{"formula": "BaAg2SbSi", "sg": "I4mm", "xc": "PET-OMat-S (machine-learned potential)", "K_0 [GPa]": 54}
{"formula": "YCu2AlGa", "sg": "I4mm", "case": "at 15 GPa", "xc": "PBEsol", "mean atomic volume [Å³/atom]": 15.0}